Simulation summary

| formula | system | functional | saddle-point distance R(Si···O) of the bond formed in the reaction [Å] | saddle-point distance R(H···O) of the bond formed in the reaction [Å] | saddle-point distance R(H···N) of the bond formed in the reaction [Å] | interatomic O-H distance at the TS for the shorter of two bonds that break [Å] | transition-state O-H bond length, longer of the two bonds broken [Å] | TS bond length of the scissile Si-N bond [Å] |
|---|---|---|---|---|---|---|---|---|
| α-cristobalite SiO2(101) with 4.9 single silanols per nm² | reaction O-Si(NCO)3* + H2O → O-Si(NCO)2(OH)* + HNCO (co-reactant's ligand exchange; following O-H* + Si(NCO)4 → O-Si(NCO)3* + HNCO; the grafted Si is bonded to one O of the surface), 1.63 nm² cell | r2SCAN+rVV10 | 1.69 | 1.09 | 1.44 | 1.09 | 1.38 | 1.95 |